Relaxed structures from a DFT study of interstitial O near the interface of orthorhombic Hf0.5Zr0.5O2(100) on amorphous Al2O3

They can include metastable forms and reference structures, such as a clean host or a free molecule. Learned potentials proposed many of the starting structures, and made any amorphous part.

A periodic cell (Al54Hf25O182Zr25, charge -1, net moment 1 μB), relaxed in r2SCAN:
286
Lattice="11.3069 0 0 0.0483 11.343 0 0 0 24.4208" pbc="T T T"
O 7.108 3.963 0.025
O 6.192 1.601 0.078
O 1.376 3.407 0.144
O 3.614 8.185 0.115
O 7.528 8.688 0.107
O 4.483 10.779 0.089
O 4.689 4.487 0.213
O 8.618 6.12 0.155
O 10.078 10.075 0.38
O 8.98 2.18 0.493
O 11.126 6.45 0.503
O 1.813 10.988 0.509
Zr 6.419 11.11 0.939
Zr 1.911 1.653 1.125
Zr 8.859 4.256 1.144
Zr 4.141 6.393 1.052
Zr 11.1 8.313 1.235
Hf 1.075 5.071 1.408
Hf 9.871 0.622 1.54
Hf 5.537 3.052 1.452
Hf 7.549 7.223 1.505
Hf 3.254 9.743 1.461
O 3.788 1.834 1.782
O 10.652 4.048 2.049
O 8.162 10.952 1.959
O 1.546 8.621 2.066
O 5.925 6.183 2.22
O 9.436 7.933 2.417
O 0.41 1.149 2.467
O 7.304 3.427 2.548
O 2.79 5.656 2.521
O 5.092 10.225 2.467
O 6.064 1.231 2.697
O 3.863 8.017 2.734
O 1.632 3.41 2.77
O 8.366 5.683 2.791
O 10.569 10.287 2.857
O 0.367 6.434 3.079
O 7.091 8.55 3.107
O 2.648 10.965 3.105
O 9.386 1.778 3.198
O 4.87 3.957 3.203
Zr 4.353 0.659 3.727
Zr 8.799 9.68 3.715
Zr 11.141 2.912 3.773
Zr 2.111 7.451 3.792
Zr 6.582 5.154 3.869
Hf 7.557 1.869 4.073
Hf 3.069 4.108 4.11
Hf 9.877 6.395 4.074
Hf 5.327 8.675 4.096
Hf 0.81 10.914 4.086
O 3.182 2.046 4.607
O 9.999 4.368 4.639
O 0.942 8.879 4.646
O 7.723 11.143 4.628
O 5.425 6.638 4.69
O 0.149 1.292 5.076
O 2.407 5.847 5.124
O 9.21 8.122 5.097
O 4.69 10.416 5.125
O 6.93 3.558 5.175
O 5.806 1.328 5.376
O 1.307 3.574 5.394
O 8.085 5.867 5.38
O 3.546 8.157 5.391
O 10.359 10.391 5.424
O 8.846 2.064 5.805
O 4.345 4.318 5.834
O 11.131 6.596 5.801
O 6.622 8.878 5.807
O 2.1 11.101 5.817
Zr 1.952 1.81 6.404
Zr 8.736 4.122 6.418
Zr 4.219 6.396 6.423
Zr 11.002 8.661 6.407
Zr 6.505 10.933 6.409
Hf 9.967 0.646 6.7
Hf 0.961 5.168 6.723
Hf 7.769 7.459 6.734
Hf 5.491 2.905 6.756
Hf 3.268 9.734 6.76
O 6.079 6.302 7.248
O 3.793 1.735 7.298
O 10.578 4.018 7.274
O 1.521 8.659 7.323
O 8.307 10.852 7.325
O 0.431 1.139 7.624
O 7.254 3.451 7.75
O 2.721 5.694 7.712
O 9.53 7.986 7.781
O 5.061 10.229 7.819
O 1.614 3.413 8.044
O 8.453 5.712 7.993
O 3.881 7.989 8.009
O 10.639 10.235 8.023
O 6.162 1.184 8.058
O 0.366 6.32 8.44
O 9.39 1.788 8.466
O 4.889 4.019 8.486
O 7.171 8.55 8.47
O 2.71 10.847 8.512
Zr 11.093 2.899 9.037
Zr 6.625 5.204 9.021
Zr 2.098 7.417 9.033
Zr 4.403 0.633 9.092
Zr 8.874 9.767 9.11
Hf 0.836 10.793 9.279
Hf 3.086 4.031 9.378
Hf 9.886 6.444 9.381
Hf 5.38 8.618 9.412
Hf 7.621 1.864 9.456
O 5.351 6.575 9.819
O 3.233 2.018 9.964
O 10.052 4.417 9.989
O 0.889 8.811 9.956
O 7.735 11.186 10.043
O 0.358 1.24 10.078
O 2.424 5.768 10.248
O 7.059 3.627 10.323
O 9.296 8.182 10.449
O 8.054 5.965 10.554
O 4.726 10.385 10.567
O 5.801 1.388 10.736
O 1.277 3.526 10.718
O 3.505 8.107 10.678
O 10.358 10.555 10.656
O 6.704 8.88 11.015
O 8.982 2.043 11.169
O 4.347 4.298 11.198
O 11.107 6.642 11.177
O 2.083 10.901 11.232
Zr 1.756 1.55 11.523
Zr 4.093 6.32 11.643
Zr 8.62 4.201 11.656
Zr 10.99 8.848 11.718
Zr 6.525 10.835 11.776
Hf 0.78 5.093 11.889
Hf 7.886 7.479 11.999
Hf 3.39 9.572 12.137
Hf 5.254 2.782 12.188
Hf 9.691 0.575 12.427
O 5.905 6.859 12.35
O 8.533 10.085 12.548
O 3.298 2.077 12.684
O 10.447 4.16 12.678
O 2.347 5.929 12.751
O 1.485 8.576 12.82
O 0.243 1.617 12.862
O 7.048 3.363 12.924
O 8.283 5.694 13.073
O 7.486 0.736 13.189
O 9.751 7.941 13.227
O 11.047 10.373 13.237
O 5.436 0.964 13.297
O 5.293 9.739 13.27
O 3.803 7.721 13.445
Al 10.965 3.001 13.947
O 1.355 3.845 13.939
Al 5.617 7.754 13.934
O 2.901 10.447 13.934
O 9.459 2.01 14.039
O 7.421 8.053 13.997
O 4.395 3.788 14.122
Al 2.113 7.158 14.072
Al 2.877 2.894 14.176
Al 8.702 9.321 14.175
Al 1.212 9.914 14.217
Al 7.843 2.649 14.318
O 0.379 6.338 14.516
Al 6.445 0.306 14.73
Al 7.671 5.763 14.727
O 5.904 6.039 14.794
Al 10.246 7.273 14.822
Al 4.26 9.928 15.031
Al 4.479 5.125 15.216
O 1.611 8.419 15.318
O 7.838 10.489 15.258
O 8.036 4.117 15.364
Al 0.993 4.924 15.439
O 2.782 5.791 15.388
O 6.921 1.794 15.506
O 2.382 2.05 15.534
O 5.239 8.458 15.534
O 10.063 8.958 15.498
O 10.8 3.894 15.606
O 0.79 10.949 15.674
O 8.968 6.501 15.778
O 5.173 11.243 15.828
Al 1.701 0.868 16.513
O 3.259 9.946 16.545
Al 9.319 4.013 16.604
Al 11.038 9.931 16.627
O 4.464 4.837 16.971
Al 6.128 8.122 17.018
Al 2.246 8.636 16.971
Al 8.228 10.283 16.966
Al 7.311 1.96 17.177
O 9.065 2.331 17.222
O 1.199 5.188 17.254
O 7.872 8.602 17.34
O 6.654 6.434 17.427
Al 2.951 5.642 17.48
O 9.838 10.899 17.459
Al 4.393 10.996 17.487
O 0.508 1.392 17.738
Al 8.563 6.851 17.686
O 7.341 0.276 17.778
O 3.109 7.364 17.789
O 0.749 9.149 17.848
O 2.828 0.635 17.866
Al 5.967 4.826 17.91
O 5.363 9.398 17.944
O 6.456 3.177 17.966
O 8.944 5.043 18.005
Al 10.136 1.239 18.115
O 10.347 7.108 18.27
Al 0.238 5.815 18.613
O 5.085 0.288 19.005
Al 1.667 1.071 19.173
O 3.124 5.33 19.31
Al 0.059 8.304 19.323
Al 6.907 0.078 19.485
O 1.225 6.964 19.514
Al 4.993 9.206 19.621
O 10.162 2.053 19.731
O 5.87 4.939 19.673
O 7.982 6.809 19.716
O 1.664 2.822 19.752
O 10.84 4.691 19.77
Al 3.066 7.221 19.771
O 3.217 9.187 19.844
O 4.989 7.467 19.879
Al 9.033 5.109 19.951
O 0.543 11.18 19.99
O 8.716 0.115 20.127
O 9.842 8.889 20.131
Al 3.042 3.865 20.245
O 4.441 2.825 20.313
O 8.124 3.668 20.326
Al 6.313 6.456 20.34
Al 4.463 1.072 20.442
O 6.782 1.609 20.381
Al 0.051 3.146 20.388
Al 6.271 3.363 20.438
O 6.4 9.994 20.369
O 2.78 0.532 20.512
Al 8.578 1.929 20.642
Al 2.056 10.232 20.748
Al 10.247 10.585 20.659
O 0.835 8.921 20.978
Al 8.909 7.691 21.137
O 9.32 5.982 21.555
O 3.048 7.159 21.813
O 2.5 4.283 21.933
O 5.005 0.296 21.974
O 7.751 8.709 22.039
O 0.184 2.732 22.103
O 6.431 6.258 22.077
Al 6.325 10.298 22.113
O 6.203 3.526 22.261
O 8.718 2.052 22.41
O 0.467 6.344 22.438
Al 0.276 8.104 22.417
O 2.784 10.089 22.419
O 10.311 10.553 22.412
Al 2.126 5.891 22.642
O 5.3 8.893 22.567
Al 3.596 8.547 22.806
Al 1.762 2.968 22.898
O 9.869 7.977 22.896
Al 3.635 0.139 23.102
Al 6.598 7.781 23.113
Al 10.054 5.995 23.284
O 2.717 1.598 23.372
Al 7.255 2.501 23.362
Al 10.164 2.462 23.421
Al 6.042 4.984 23.392
Al 8.853 9.582 23.405
O 7.437 10.873 23.39
O 10.025 4.221 23.761
O 0.818 8.928 23.838
Al 0.251 10.673 23.822
O 11.136 1.093 24.222
O 5.913 6.687 24.326
O 2.416 5.837 24.371

A periodic cell (Al54Hf25O182Zr25, charge -1, net moment 1 μB), relaxed in r2SCAN:
286
Lattice="11.3069 0 0 0.0483 11.343 0 0 0 24.4208" pbc="T T T"
O 7.11 3.964 0.021
O 6.189 1.601 0.073
O 3.616 8.188 0.11
O 7.521 8.697 0.114
O 4.482 10.782 0.086
O 1.38 3.414 0.153
O 4.691 4.487 0.214
O 8.617 6.122 0.155
O 10.078 10.083 0.378
O 8.993 2.181 0.504
O 11.125 6.458 0.508
O 1.811 10.991 0.519
Zr 6.42 11.106 0.943
Zr 1.908 1.657 1.132
Zr 8.861 4.252 1.147
Zr 4.141 6.394 1.056
Zr 11.1 8.326 1.237
Hf 1.073 5.074 1.414
Hf 9.874 0.62 1.548
Hf 5.537 3.046 1.452
Hf 7.549 7.217 1.508
Hf 3.254 9.739 1.46
O 3.785 1.826 1.781
O 8.169 10.95 1.956
O 10.652 4.045 2.062
O 1.558 8.591 2.055
O 5.931 6.165 2.223
O 9.443 7.92 2.413
O 5.097 10.209 2.45
O 0.415 1.14 2.491
O 7.308 3.41 2.544
O 2.796 5.641 2.521
O 6.062 1.219 2.689
O 3.873 7.999 2.728
O 1.634 3.397 2.77
O 8.369 5.67 2.792
O 10.582 10.27 2.848
O 0.376 6.41 3.09
O 7.101 8.54 3.105
O 2.644 10.94 3.117
O 9.393 1.761 3.213
O 4.873 3.937 3.207
Zr 4.355 0.637 3.724
Zr 8.807 9.668 3.718
Zr 11.15 2.894 3.784
Zr 2.122 7.432 3.789
Zr 6.593 5.12 3.869
Hf 7.556 1.839 4.078
Hf 3.073 4.082 4.113
Hf 9.886 6.365 4.072
Hf 5.339 8.65 4.092
Hf 0.802 10.906 4.098
O 3.176 2.018 4.613
O 9.999 4.338 4.648
O 0.946 8.867 4.629
O 7.705 11.115 4.608
O 5.441 6.603 4.698
O 0.144 1.282 5.127
O 2.417 5.823 5.122
O 9.218 8.092 5.086
O 4.685 10.383 5.084
O 6.93 3.524 5.175
O 5.798 1.296 5.371
O 1.314 3.551 5.392
O 8.089 5.83 5.388
O 3.559 8.128 5.377
O 10.353 10.376 5.41
O 8.838 2.02 5.819
O 4.345 4.276 5.844
O 11.129 6.561 5.801
O 6.638 8.841 5.808
O 2.079 11.082 5.85
Zr 1.968 1.797 6.428
Zr 8.745 4.074 6.428
Zr 4.222 6.353 6.409
Zr 11.008 8.634 6.39
Zr 6.489 10.906 6.414
Hf 9.989 0.631 6.723
Hf 0.956 5.129 6.727
Hf 7.792 7.416 6.718
Hf 3.248 9.697 6.734
Hf 5.468 2.837 6.778
O 3.777 1.669 7.304
O 10.584 3.952 7.283
O 6.075 6.327 7.292
O 1.535 8.565 7.261
O 8.314 10.842 7.303
O 0.476 1.1 7.737
O 7.254 3.389 7.744
O 2.728 5.653 7.715
O 5.014 10.185 7.709
O 9.553 7.935 7.769
O 1.62 3.402 8.041
O 8.458 5.666 8.002
O 3.878 7.927 7.974
O 10.641 10.207 7.983
O 6.128 1.121 8.075
O 9.424 1.737 8.493
O 4.901 3.984 8.487
O 0.378 6.229 8.452
O 7.221 8.524 8.474
O 2.683 10.732 8.621
Zr 6.637 5.136 9.031
Zr 2.098 7.375 9.005
Zr 11.15 2.86 9.088
Zr 8.885 9.737 9.078
Zr 4.369 0.507 9.208
Hf 5.409 8.45 9.279
Hf 0.776 10.795 9.294
Hf 7.609 1.804 9.419
Hf 3.097 4.024 9.384
Hf 9.906 6.407 9.384
O 0.779 8.706 9.787
O 3.174 2.034 9.88
O 5.338 6.474 9.86
O 10.095 4.373 10.002
O 7.712 11.105 10.004
O 0.247 1.202 10.3
O 7.1 3.583 10.295
O 2.448 5.755 10.274
O 5.082 10.15 10.26
O 9.315 8.149 10.451
O 8.092 5.894 10.573
O 10.262 10.477 10.618
O 5.84 1.396 10.726
O 1.331 3.476 10.729
O 3.472 8.11 10.66
O 6.763 8.685 11.104
O 8.92 2.015 11.163
O 4.415 4.287 11.247
O 11.114 6.61 11.205
O 1.53 10.582 11.302
O 3.693 0.197 11.461
Zr 1.996 1.369 11.534
Zr 11.153 8.828 11.649
Zr 8.628 4.13 11.651
Zr 4.051 6.325 11.659
Zr 6.449 10.872 11.737
Hf 0.792 5.024 11.891
Hf 8.065 7.397 12.033
Hf 3.315 9.678 12.052
Hf 10.038 0.63 12.169
Hf 5.248 2.716 12.255
O 5.986 6.997 12.3
O 10.447 4.107 12.661
O 8.394 10.708 12.676
O 3.299 2.245 12.796
O 2.324 5.929 12.758
O 0.411 1.619 12.944
O 7.056 3.386 12.95
O 1.48 8.52 12.877
O 8.342 5.687 13.138
O 6.047 0.923 13.245
O 9.768 8.095 13.164
O 5.229 9.758 13.22
O 10.97 10.348 13.264
O 3.852 7.639 13.464
O 9.403 2.002 13.913
Al 5.676 7.942 13.87
O 7.483 8.293 13.872
O 2.844 10.443 13.921
Al 10.968 2.968 13.95
O 1.308 3.937 13.961
Al 2.109 7.171 14.085
Al 8.781 9.586 14.057
O 4.431 3.878 14.196
Al 1.168 9.921 14.235
Al 2.857 3.06 14.251
Al 7.887 2.767 14.361
O 0.309 6.4 14.544
O 5.954 6.162 14.715
Al 7.694 5.791 14.773
Al 10.205 7.4 14.802
Al 6.418 0.339 14.854
Al 4.211 9.969 15.008
Al 4.497 5.283 15.193
O 1.575 8.445 15.341
O 7.841 10.603 15.261
O 8.04 4.173 15.443
Al 0.911 4.978 15.447
O 2.754 5.848 15.401
O 6.981 1.839 15.505
O 5.295 8.564 15.507
O 10.047 9.074 15.489
O 2.344 2.209 15.608
O 10.762 3.877 15.615
O 0.793 11.014 15.676
O 8.944 6.614 15.774
O 5.077 11.333 15.817
Al 1.669 0.964 16.515
O 3.253 9.947 16.541
Al 11.046 9.998 16.639
Al 9.333 4.019 16.667
O 4.483 4.958 16.945
Al 6.14 8.181 17.003
Al 2.221 8.663 16.982
Al 8.25 10.323 16.955
Al 7.308 1.997 17.2
O 9.056 2.355 17.283
O 1.163 5.227 17.254
O 6.666 6.482 17.402
O 7.871 8.66 17.353
Al 2.927 5.678 17.456
O 9.837 10.94 17.483
Al 4.348 11.016 17.496
Al 8.565 6.907 17.686
O 7.315 0.301 17.76
O 0.481 1.44 17.76
O 3.086 7.395 17.797
O 2.793 0.654 17.858
O 6.43 3.223 17.945
Al 5.961 4.881 17.904
O 0.738 9.197 17.862
O 5.348 9.432 17.94
O 8.953 5.094 18.014
Al 10.123 1.255 18.179
O 10.339 7.155 18.277
Al 0.223 5.855 18.623
O 5.064 0.316 19.001
Al 1.649 1.1 19.18
O 3.108 5.35 19.292
Al 0.049 8.343 19.33
Al 6.892 0.103 19.472
O 1.213 6.999 19.522
Al 4.986 9.23 19.618
O 5.863 4.973 19.667
O 7.974 6.839 19.723
O 10.164 2.096 19.773
O 1.657 2.851 19.759
O 10.834 4.727 19.782
Al 3.056 7.244 19.763
O 3.211 9.215 19.843
O 4.982 7.492 19.875
Al 9.025 5.143 19.962
O 0.528 11.209 19.993
O 8.721 0.156 20.092
O 9.83 8.918 20.142
Al 3.035 3.893 20.24
O 4.434 2.851 20.307
O 8.11 3.699 20.32
Al 6.304 6.486 20.349
Al 4.451 1.097 20.444
O 6.778 1.637 20.365
Al 0.055 3.189 20.412
Al 6.258 3.393 20.433
O 6.399 10.019 20.361
O 2.769 0.558 20.511
Al 8.569 1.965 20.648
Al 10.236 10.613 20.666
Al 2.05 10.258 20.752
O 0.825 8.953 20.984
Al 8.903 7.715 21.147
O 9.308 6.003 21.566
O 3.038 7.178 21.809
O 2.5 4.303 21.934
O 5.003 0.314 21.969
O 7.739 8.726 22.044
O 0.191 2.752 22.119
O 6.42 6.274 22.082
Al 6.323 10.309 22.11
O 6.192 3.542 22.256
O 8.71 2.071 22.414
O 0.461 6.358 22.439
Al 0.271 8.118 22.416
O 2.781 10.109 22.419
O 10.297 10.581 22.417
Al 2.122 5.91 22.645
O 5.293 8.906 22.561
Al 3.59 8.564 22.805
Al 1.772 2.984 22.906
O 9.864 7.998 22.897
Al 3.64 0.153 23.106
Al 6.589 7.796 23.121
Al 10.052 6.005 23.295
O 2.722 1.611 23.376
Al 7.237 2.509 23.354
Al 10.165 2.469 23.429
Al 6.04 4.995 23.398
Al 8.847 9.596 23.411
O 7.434 10.884 23.386
O 10.028 4.228 23.767
O 0.818 8.941 23.834
Al 0.251 10.684 23.822
O 11.145 1.102 24.23
O 5.913 6.694 24.333
O 2.414 5.844 24.373

A periodic cell (Al54Hf25O182Zr25), relaxed in HSE06:
286
Lattice="11.3069 0 0 0.0483 11.343 0 0 0 24.4208" pbc="T T T"
O 6.208 1.597 0.102
O 7.109 3.97 0.071
O 3.614 8.172 0.115
O 7.522 8.679 0.104
O 4.484 10.77 0.094
O 1.381 3.394 0.181
O 4.697 4.496 0.231
O 8.628 6.105 0.174
O 10.072 10.069 0.39
O 8.959 2.187 0.478
O 11.135 6.458 0.518
O 1.815 10.994 0.5
Zr 6.411 11.114 0.949
Zr 1.917 1.639 1.137
Zr 4.147 6.386 1.054
Zr 8.868 4.256 1.155
Zr 11.103 8.313 1.228
Hf 1.079 5.071 1.42
Hf 9.867 0.622 1.544
Hf 5.543 3.05 1.461
Hf 7.552 7.218 1.499
Hf 3.249 9.735 1.459
O 3.783 1.84 1.798
O 8.158 10.966 1.952
O 10.65 4.062 2.076
O 1.537 8.624 2.071
O 5.925 6.2 2.236
O 9.451 7.931 2.415
O 0.415 1.155 2.482
O 2.8 5.658 2.523
O 5.089 10.227 2.454
O 7.309 3.428 2.563
O 6.058 1.231 2.699
O 3.857 8.017 2.73
O 1.626 3.419 2.792
O 8.366 5.682 2.797
O 10.555 10.306 2.865
O 0.387 6.435 3.088
O 7.106 8.567 3.082
O 2.649 10.979 3.09
O 9.401 1.797 3.192
O 4.886 3.968 3.209
Zr 4.349 0.657 3.713
Zr 8.795 9.669 3.696
Zr 11.149 2.909 3.773
Zr 2.118 7.446 3.782
Zr 6.591 5.147 3.86
Hf 7.566 1.867 4.064
Hf 3.08 4.107 4.11
Hf 9.891 6.388 4.066
Hf 5.338 8.672 4.073
Hf 0.808 10.918 4.086
O 3.199 2.051 4.616
O 0.98 8.887 4.649
O 7.751 11.147 4.606
O 10.029 4.363 4.659
O 5.472 6.643 4.704
O 0.163 1.306 5.111
O 2.429 5.853 5.123
O 9.238 8.123 5.076
O 4.706 10.413 5.079
O 6.955 3.56 5.176
O 5.823 1.325 5.356
O 1.332 3.573 5.412
O 8.114 5.852 5.377
O 3.577 8.145 5.375
O 10.408 10.39 5.432
O 8.868 2.064 5.803
O 4.372 4.339 5.826
O 11.152 6.601 5.797
O 6.66 8.89 5.765
O 2.115 11.127 5.802
Zr 1.968 1.812 6.394
Zr 8.768 4.112 6.401
Zr 4.249 6.395 6.402
Zr 11.031 8.652 6.391
Zr 6.532 10.927 6.364
Hf 9.995 0.643 6.7
Hf 5.511 2.908 6.726
Hf 0.988 5.177 6.721
Hf 7.782 7.452 6.694
Hf 3.266 9.728 6.718
O 3.795 1.78 7.274
O 10.598 4.043 7.295
O 6.093 6.318 7.259
O 1.546 8.62 7.306
O 8.346 10.852 7.273
O 0.468 1.147 7.713
O 7.279 3.452 7.739
O 2.756 5.702 7.708
O 9.545 7.979 7.744
O 5.052 10.25 7.704
O 6.169 1.19 8.004
O 8.464 5.709 7.987
O 3.917 7.994 8.001
O 10.67 10.225 8.023
O 1.629 3.433 8.06
O 9.433 1.831 8.444
O 7.196 8.577 8.414
O 4.93 4.029 8.482
O 0.407 6.334 8.452
O 2.692 10.867 8.463
Zr 4.412 0.617 9.007
Zr 11.126 2.908 9.028
Zr 6.653 5.203 9.012
Zr 2.149 7.412 9.006
Zr 8.882 9.72 9.046
Hf 0.837 10.861 9.281
Hf 7.635 1.921 9.365
Hf 3.134 4.045 9.366
Hf 9.906 6.401 9.354
Hf 5.42 8.625 9.371
O 3.231 2.01 9.939
O 5.433 6.582 9.856
O 7.786 11.229 9.877
O 10.083 4.382 9.99
O 1.011 8.859 9.97
O 2.497 5.774 10.245
O 0.212 1.246 10.276
O 7.096 3.645 10.309
O 4.821 10.384 10.306
O 9.343 8.137 10.395
O 8.101 5.922 10.562
O 10.335 10.461 10.619
O 5.79 1.421 10.671
O 1.335 3.539 10.728
O 3.567 8.09 10.65
O 6.858 8.953 10.985
O 8.883 2.012 11.162
O 4.398 4.265 11.246
O 11.155 6.632 11.18
O 2.092 10.998 11.157
Zr 1.876 1.644 11.504
Zr 4.153 6.318 11.641
Zr 11.037 8.773 11.641
Zr 6.648 10.973 11.569
Zr 8.641 4.174 11.662
Hf 0.832 5.096 11.929
Hf 7.868 7.437 11.976
Hf 3.168 9.54 12.035
Hf 10.029 0.626 12.183
Hf 5.319 2.725 12.248
O 5.936 6.853 12.391
O 10.48 4.131 12.648
O 5.033 10.125 12.593
O 2.415 5.953 12.749
O 8.475 10.666 12.709
O 3.405 1.96 12.773
O 1.486 8.507 12.814
O 0.399 1.66 12.92
O 7.093 3.413 12.956
O 8.355 5.705 13.105
O 9.668 8.088 13.115
O 11.165 10.358 13.105
O 6.187 0.954 13.175
O 3.882 7.767 13.437
O 9.427 1.962 13.876
Al 10.963 2.985 13.945
O 1.378 3.882 13.913
O 7.401 8.19 13.9
O 5.501 9.915 13.889
Al 5.655 7.684 14.046
O 2.907 10.333 13.956
Al 2.174 7.157 14.085
Al 8.656 9.487 14.107
Al 2.866 2.861 14.213
O 4.403 3.733 14.183
Al 1.202 9.888 14.248
Al 7.866 2.628 14.328
O 0.323 6.362 14.459
Al 7.712 5.652 14.744
Al 10.161 7.315 14.716
Al 6.301 0.195 14.798
O 5.95 5.979 14.813
Al 4.473 5.106 15.241
Al 4.151 9.866 15.212
O 1.632 8.394 15.328
O 7.77 10.505 15.292
O 8.098 4.044 15.402
Al 0.963 4.955 15.41
O 2.778 5.802 15.367
O 10.055 9.008 15.386
O 6.963 1.699 15.464
O 2.258 2.066 15.552
O 10.807 3.847 15.591
O 8.928 6.54 15.734
O 5.164 8.345 15.655
O 0.765 10.934 15.675
O 5.025 11.298 15.933
Al 1.612 0.884 16.559
Al 10.982 9.927 16.608
Al 9.362 3.908 16.665
O 3.182 9.926 16.69
O 4.429 4.848 16.99
Al 2.175 8.594 17.018
Al 8.163 10.256 16.987
Al 7.302 1.924 17.148
Al 6.09 8.086 17.126
O 1.167 5.221 17.229
O 9.056 2.255 17.292
O 7.838 8.569 17.353
Al 2.92 5.636 17.513
O 6.648 6.394 17.473
O 9.773 10.838 17.456
Al 4.314 11.028 17.582
Al 8.555 6.823 17.662
O 7.268 0.255 17.776
O 0.409 1.32 17.798
O 3.086 7.351 17.818
O 0.674 9.13 17.836
O 2.769 0.689 17.897
O 6.443 3.17 17.87
Al 5.936 4.797 17.931
O 8.999 5.027 17.985
O 5.359 9.424 17.999
Al 10.043 1.121 18.282
O 10.308 7.118 18.279
Al 0.203 5.832 18.601
O 5.039 0.312 19.069
Al 1.601 1.079 19.208
O 3.094 5.327 19.331
Al 11.32 8.304 19.329
Al 6.863 0.112 19.484
O 1.198 6.98 19.499
O 5.839 4.895 19.693
O 7.976 6.767 19.74
Al 5 9.204 19.675
O 10.185 2.126 19.796
O 1.659 2.836 19.768
O 10.845 4.732 19.797
Al 3.045 7.224 19.785
O 4.998 7.457 19.878
O 3.22 9.182 19.884
O 8.804 0.188 19.965
Al 9.036 5.124 19.967
O 0.508 11.163 20.009
O 9.809 8.883 20.157
O 8.102 3.699 20.333
Al 3.038 3.866 20.272
Al 6.302 6.418 20.349
O 6.816 1.616 20.406
O 4.432 2.821 20.382
Al 0.07 3.203 20.431
O 6.414 10.031 20.399
O 2.72 0.533 20.544
Al 4.392 1.073 20.494
Al 6.264 3.355 20.52
Al 8.595 1.982 20.646
Al 10.232 10.569 20.672
Al 2.033 10.221 20.766
O 0.805 8.918 20.985
Al 8.892 7.672 21.159
O 9.317 5.977 21.585
O 3.031 7.159 21.815
O 4.963 0.296 21.999
O 2.498 4.289 21.956
O 7.738 8.689 22.048
O 0.204 2.76 22.139
O 6.403 6.243 22.089
Al 6.285 10.316 22.141
O 6.235 3.511 22.319
O 8.738 2.057 22.412
Al 0.258 8.101 22.426
O 2.761 10.08 22.435
O 10.264 10.553 22.422
O 0.462 6.347 22.457
O 5.283 8.886 22.553
Al 2.119 5.896 22.658
Al 3.582 8.543 22.808
Al 1.774 2.98 22.933
O 9.859 7.973 22.917
Al 3.599 0.127 23.134
Al 6.582 7.776 23.11
Al 10.055 5.996 23.305
O 2.715 1.604 23.404
Al 7.313 2.496 23.425
Al 10.178 2.47 23.427
Al 6.053 4.979 23.42
Al 8.831 9.567 23.413
O 7.414 10.864 23.402
O 10.032 4.222 23.791
O 0.801 8.936 23.841
Al 0.226 10.672 23.824
O 11.123 1.089 24.235
O 5.923 6.686 24.342
O 2.423 5.829 24.383
